Calculated properties

Within PET-OMAD-S (machine-learned potential), ordered GaSb0.5As0.5 [#156] is found to have a volume of 25.6 Å³ per atom.